{"formula": "MgNiO2(11-20) slab", "sg": "R-3m", "case": "4.5 Å thick", "xc": "PBE", "surface energy γ [J/m2]": 1.75}
{"formula": "Ti2PdZn(110) slab", "sg": "P4mm", "case": "6.8 Å thick", "xc": "PET-OMat-S (machine-learned potential)", "surface energy γ [J/m2]": 1.59}